Simulation summary

## Cu3NiSe4 (P-43m)
AM05 results
density of states within about 0.4 eV of the Fermi level: 0.842 states/eV per atom

## AgSrSi (I-4m2), neutral N in an interstitial position (N(i)), supercell of 30 atoms
r2SCAN meta-GGA results
density of states within about 0.4 eV of the Fermi level: 0.478 states/eV per atom

## CoIrV (P6_3/mmc)
r2SCAN meta-GGA results
density of states within about 0.4 eV of the Fermi level: 0.694 states/eV per atom

## Ir3Si (I4/mcm), substitutional Ge impurity at the Si site (Ge(Si)), 25% Ge substitution
r2SCAN meta-GGA results
density of states within about 0.4 eV of the Fermi level: 0.546 states/eV per atom

## manganese aluminum (Pm-3m), substitutional Pt impurity at the Al site (Pt(Al)), 1 in every 16 substituted
HSE06 hybrid DFT results
density of states within about 0.4 eV of the Fermi level: 0.326 states/eV per atom
spin polarisation near the Fermi level: -47.44 %
net spin moment of the cell: 59.16 μB
largest spin moment on one atom: 3.894 μB

## Ga6AuRu5 (Immm)
SG4 results
density of states within about 0.4 eV of the Fermi level: 0.506 states/eV per atom

## ordered Mg2In2.5Ga0.5 (P4/mmm)
DFT (PBEsol) results
density of states within about 0.4 eV of the Fermi level: 0.386 states/eV per atom

## L12 AgPt3 (Pm-3m), substitutional Pb impurity at the Ag site (Pb(Ag)), 12.5% Pb substitution
TASK results
density of states within about 0.4 eV of the Fermi level: 0.784 states/eV per atom

## Y4RhAl (F-43m), Au substituting for Rh, 1 in 4
r2SCAN+SOC results
density of states within about 0.4 eV of the Fermi level: 0.825 states/eV per atom

## WRu2Ni (P4/mmm), Co substituting for Ni, 1 in 8
BEEF-vdW results
density of states within about 0.4 eV of the Fermi level: 0.716 states/eV per atom

## PdPtCo2 (P4/mmm), substitutional Li impurity at the Pd site (Li(Pd)), 25% Li substitution
r2SCAN meta-GGA results
density of states within about 0.4 eV of the Fermi level: 0.842 states/eV per atom
spin polarisation near the Fermi level: -67.04 %
net spin moment of the cell: 18.3 μB
largest spin moment on one atom: 2.118 μB

## Al9Ag2CuTi3 (R3)
r2SCAN meta-GGA results
density of states within about 0.4 eV of the Fermi level: 0.562 states/eV per atom
energy of mixing from TiCuAl3 and TiAgAl3 in the P3m1 structure: 3.098 meV/atom

## Sn5AlZr10 (Amm2), widely separated impurity pair
rVV10 results
density of states within about 0.4 eV of the Fermi level: 0.647 states/eV per atom

## CuIr3Sr2Ge4 (C222), substitutional Si impurity at the Ge site (Si(Ge)) (site 1 of 3), 1 in every 12 substituted
vdW-DF-cx results
density of states within about 0.4 eV of the Fermi level: 0.569 states/eV per atom

## VMg2O4 (Fd-3m)
TM results
density of states within about 0.4 eV of the Fermi level: 0.365 states/eV per atom
spin polarisation near the Fermi level: 100 %
largest spin moment on one atom: 0.974 μB

## PtTe2 (P-3m1), Sb substituting for Pt, 1 in 9
r2SCAN+rVV10 results
density of states within about 0.4 eV of the Fermi level: 0.368 states/eV per atom

## Ti2WHfO8 (P-4m2), substitutional Nb impurity at the W site (Nb(W)), 1 in every 4 substituted
MS-B86bl results
density of states within about 0.4 eV of the Fermi level: 0.295 states/eV per atom

## Hf2ZrSnSe8 (P2/m), P substituting for Se (site 2 of 4), 1 in 16
optB88-vdW results
density of states within about 0.4 eV of the Fermi level: 0.303 states/eV per atom

## Ga3Cu4MgCa2 (C222), substitutional Au impurity at the Cu site (Au(Cu)) (site 2 of 3), 1 in every 12 substituted
BEEF-vdW results
density of states within about 0.4 eV of the Fermi level: 0.485 states/eV per atom

## NbCoAl5 (P4/mmm), neutral Al vacancy (12-fold site), 28-atom cell
HSE06 hybrid DFT results
density of states within about 0.4 eV of the Fermi level: 0.292 states/eV per atom

## ZnAg3Au12 (P4/mmm), neutral Au vacancy (V(Au)) (site 1 of 5), supercell of 32 atoms
BEEF-vdW results
density of states within about 0.4 eV of the Fermi level: 0.290 states/eV per atom

## AlRhRuSi (F-43m), neutral antisite Al on the Si sublattice (Al(Si)), supercell of 32 atoms
r2SCAN meta-GGA results
density of states within about 0.4 eV of the Fermi level: 0.259 states/eV per atom

## A15 niobium-germanium (Pm-3n), substitutional Ir impurity at the Ge site (Ir(Ge)), 25% Ir substitution
MN12-L results
density of states within about 0.4 eV of the Fermi level: 0.879 states/eV per atom

## ZrSc5N6 (C2/m), substitutional C impurity at the N site (C(N)) (site 2 of 2), 1 in every 18 substituted
r2SCAN meta-GGA results
density of states within about 0.4 eV of the Fermi level: 0.098 states/eV per atom

## AlCu5Ag6 (Amm2), neutral Ag vacancy (V(Ag)) (next to 8 Ag, 2 Al and 2 Cu), supercell of 36 atoms
BEEF-vdW results
density of states within about 0.4 eV of the Fermi level: 0.309 states/eV per atom

## Cr2Ta (Fd-3m)
r2SCAN meta-GGA results
density of states within about 0.4 eV of the Fermi level: 0.943 states/eV per atom

## NbVGe2Sb2 (P4mm), neutral V-on-Nb antisite, 24-atom cell
r2SCAN meta-GGA results
density of states within about 0.4 eV of the Fermi level: 0.294 states/eV per atom

## Ag2Ca3Ge4 (C2/m), substitutional Ga impurity at the Ge site (Ga(Ge)) (3-fold site), 1 in every 12 substituted
HSE06 hybrid DFT results
density of states within about 0.4 eV of the Fermi level: 0.306 states/eV per atom

## YAuSi (P63/mmc), neutral Au-on-Si antisite, 24-atom cell
DFT (PBEsol) results
density of states within about 0.4 eV of the Fermi level: 0.490 states/eV per atom

## Al4PtRu3 (Pmmm), substitutional Ga impurity at the Al site (Ga(Al)) (next to 6 Al, 2 Pt and 6 Ru), 1 in every 16 substituted
DFT (PBEsol) results
density of states within about 0.4 eV of the Fermi level: 0.532 states/eV per atom

## Al3PtTa2 (R-3m), neutral antisite Pt on the Al sublattice (Pt(Al)), supercell of 24 atoms
DFT (PBEsol) results
density of states within about 0.4 eV of the Fermi level: 0.547 states/eV per atom

## Mo2Ir5Pt (Amm2)
GAM results
density of states within about 0.4 eV of the Fermi level: 0.801 states/eV per atom